{"compound": "ScCuZnP₂", "space_group": "P3m1", "system": "temperature: 300", "method": "DFT (r2SCAN)", "share of the heat-carrying phonons' scattering that is by four-phonon collisions at 300 K by the Boltzmann equation in r2SCAN [%]": 15.6, "free path beyond which half of the heat is carried at 300 K by the Boltzmann equation in r2SCAN [nm]": 32.5}
{"compound": "rutile MnF2", "space_group": "P42/mnm", "system": "temperature: 300", "method": "DFT (r2SCAN)", "share of the heat-carrying phonons' scattering that is by four-phonon collisions at 300 K by the Boltzmann equation in r2SCAN [%]": 16.0, "free path beyond which half of the heat is carried at 300 K by the Boltzmann equation in r2SCAN [nm]": 10.4}
{"compound": "Ag3Ge5P6", "space_group": "I-43m", "system": "temperature: 300", "method": "r²SCAN+rVV10", "share of the heat-carrying phonons' scattering that is by four-phonon collisions at 300 K by the Boltzmann equation in r2SCAN [%]": 23.9}
{"compound": "2H-VTe2", "space_group": "P63/mmc", "system": "temperature: 300", "method": "r²SCAN+D4", "share of the heat-carrying phonons' scattering that is by four-phonon collisions at 300 K by the Boltzmann equation in r2SCAN [%]": 7.0, "free path beyond which half of the heat is carried at 300 K by the Boltzmann equation in r2SCAN [nm]": 60.8}
{"compound": "Nd₄NiSi₃O₁₃", "space_group": "P6₃", "system": "temperature: 300", "method": "DFT (r2SCAN)", "share of the heat-carrying phonons' scattering that is by four-phonon collisions at 300 K by the Boltzmann equation in r2SCAN [%]": 16.0, "free path beyond which half of the heat is carried at 300 K by the Boltzmann equation in r2SCAN [nm]": 5.6}
{"compound": "NiSnO3", "space_group": "R-3", "system": "temperature: 300", "method": "r²SCAN+rVV10", "share of the heat-carrying phonons' scattering that is by four-phonon collisions at 300 K by the Boltzmann equation in r2SCAN [%]": 3.0, "free path beyond which half of the heat is carried at 300 K by the Boltzmann equation in r2SCAN [nm]": 112.1}
{"compound": "Zn₅Ga₂₀O₂N₂₂", "space_group": "Imm2", "system": "temperature: 300", "method": "DFT (r2SCAN)", "share of the heat-carrying phonons' scattering that is by four-phonon collisions at 300 K by the Boltzmann equation in r2SCAN [%]": 4.9, "free path beyond which half of the heat is carried at 300 K by the Boltzmann equation in r2SCAN [nm]": 220.9}
{"compound": "TlSr6Ag3Te14", "space_group": "P63/mcm", "system": "temperature: 300", "method": "r²SCAN+rVV10", "share of the heat-carrying phonons' scattering that is by four-phonon collisions at 300 K by the Boltzmann equation in r2SCAN [%]": 14.0, "free path beyond which half of the heat is carried at 300 K by the Boltzmann equation in r2SCAN [nm]": 9.4}
{"compound": "GdLu₃O₆", "space_group": "Ia3̄", "system": "temperature: 300", "method": "DFT (r2SCAN)", "share of the heat-carrying phonons' scattering that is by four-phonon collisions at 300 K by the Boltzmann equation in r2SCAN [%]": 2.5}
{"compound": "HfAs₂S₂", "space_group": "R3̄m", "system": "temperature: 300", "method": "r²SCAN+rVV10", "share of the heat-carrying phonons' scattering that is by four-phonon collisions at 300 K by the Boltzmann equation in r2SCAN [%]": 16.0, "free path beyond which half of the heat is carried at 300 K by the Boltzmann equation in r2SCAN [nm]": 95.4}
{"compound": "MoBO₃", "space_group": "R3̄c", "system": "temperature: 300", "method": "DFT (r2SCAN)", "share of the heat-carrying phonons' scattering that is by four-phonon collisions at 300 K by the Boltzmann equation in r2SCAN [%]": 3.2, "free path beyond which half of the heat is carried at 300 K by the Boltzmann equation in r2SCAN [nm]": 79.7}
{"compound": "CdSiO₃", "space_group": "P2₁/c", "system": "temperature: 300", "method": "r²SCAN+rVV10", "share of the heat-carrying phonons' scattering that is by four-phonon collisions at 300 K by the Boltzmann equation in r2SCAN [%]": 14.8, "free path beyond which half of the heat is carried at 300 K by the Boltzmann equation in r2SCAN [nm]": 15.7}
{"compound": "Ca₃Bi₂O₈", "space_group": "I4₁/a", "system": "temperature: 300", "method": "DFT (r2SCAN)", "share of the heat-carrying phonons' scattering that is by four-phonon collisions at 300 K by the Boltzmann equation in r2SCAN [%]": 4.7, "free path beyond which half of the heat is carried at 300 K by the Boltzmann equation in r2SCAN [nm]": 24.8}
{"compound": "GdYH2O2", "space_group": "I-42d", "system": "temperature: 300", "method": "DFT (r2SCAN)", "share of the heat-carrying phonons' scattering that is by four-phonon collisions at 300 K by the Boltzmann equation in r2SCAN [%]": 3.7, "free path beyond which half of the heat is carried at 300 K by the Boltzmann equation in r2SCAN [nm]": 184.4}
{"compound": "Mn3VS4", "space_group": "Pm-3m", "system": "temperature: 300, grain: 20", "method": "r²SCAN+rVV10", "share of the heat-carrying phonons' scattering that is by four-phonon collisions at 300 K by the Boltzmann equation in r2SCAN [%]": 18.9, "free path beyond which half of the heat is carried at 300 K by the Boltzmann equation in r2SCAN [nm]": 148.4}
{"compound": "Gd2O2Te", "space_group": "I4/mmm", "system": "temperature: 300", "method": "DFT (r2SCAN)", "share of the heat-carrying phonons' scattering that is by four-phonon collisions at 300 K by the Boltzmann equation in r2SCAN [%]": 10.2, "free path beyond which half of the heat is carried at 300 K by the Boltzmann equation in r2SCAN [nm]": 6.4}
{"compound": "NdBiHf₂O₇", "space_group": "Cc", "system": "temperature: 300", "method": "DFT (r2SCAN)", "share of the heat-carrying phonons' scattering that is by four-phonon collisions at 300 K by the Boltzmann equation in r2SCAN [%]": 19.7, "free path beyond which half of the heat is carried at 300 K by the Boltzmann equation in r2SCAN [nm]": 12.3}
{"compound": "SrCaCo₂N₂", "space_group": "Pmmm", "system": "temperature: 300", "method": "DFT (r2SCAN)", "share of the heat-carrying phonons' scattering that is by four-phonon collisions at 300 K by the Boltzmann equation in r2SCAN [%]": 8.9, "free path beyond which half of the heat is carried at 300 K by the Boltzmann equation in r2SCAN [nm]": 45.7}
{"compound": "K₄ZnGa₁₂P₁₀", "space_group": "I4̄3m", "system": "temperature: 300", "method": "DFT (r2SCAN)", "share of the heat-carrying phonons' scattering that is by four-phonon collisions at 300 K by the Boltzmann equation in r2SCAN [%]": 7.5}
{"compound": "Sr₃Ta₂Si₂N₈", "space_group": "Pca2₁", "system": "temperature: 300", "method": "DFT (r2SCAN)", "share of the heat-carrying phonons' scattering that is by four-phonon collisions at 300 K by the Boltzmann equation in r2SCAN [%]": 20.1, "free path beyond which half of the heat is carried at 300 K by the Boltzmann equation in r2SCAN [nm]": 13.6}
{"compound": "GdBO₃", "space_group": "C2/c", "system": "temperature: 300", "method": "DFT (r2SCAN)", "share of the heat-carrying phonons' scattering that is by four-phonon collisions at 300 K by the Boltzmann equation in r2SCAN [%]": 4.6, "free path beyond which half of the heat is carried at 300 K by the Boltzmann equation in r2SCAN [nm]": 91.5}
{"compound": "rhombohedral CuScO₂", "system": "temperature: 300", "method": "DFT (r2SCAN)", "share of the heat-carrying phonons' scattering that is by four-phonon collisions at 300 K by the Boltzmann equation in r2SCAN [%]": 17.4, "free path beyond which half of the heat is carried at 300 K by the Boltzmann equation in r2SCAN [nm]": 76.2}
{"compound": "NaCoMnGeO6", "space_group": "P312", "system": "temperature: 300", "method": "DFT (r2SCAN)", "share of the heat-carrying phonons' scattering that is by four-phonon collisions at 300 K by the Boltzmann equation in r2SCAN [%]": 15.7, "free path beyond which half of the heat is carried at 300 K by the Boltzmann equation in r2SCAN [nm]": 31.1}
{"compound": "Ca₃HgO₄", "space_group": "R3̄", "system": "temperature: 300", "method": "DFT (r2SCAN)", "share of the heat-carrying phonons' scattering that is by four-phonon collisions at 300 K by the Boltzmann equation in r2SCAN [%]": 11.2, "free path beyond which half of the heat is carried at 300 K by the Boltzmann equation in r2SCAN [nm]": 15.9}